Simulation summary

crystal; system; method; remark; core-level B 1s binding energy (from the vacuum level of the adsorbate-free surface, calibrated to one measured line) [eV]
bare monoclinic HfO2(001); B atom (bonded to 3 Cl, and to O of the surface) of intact adsorbed BCl3, coverage 0.95 per nm²; r2SCAN ΔSCF on r2SCAN+rVV10 geometries; "its lab check passed, but had no case like this; the surface is metastable, as it has a lower form; at best metastable, as a reacted form is lower; a bond of the surface opens"; 198.66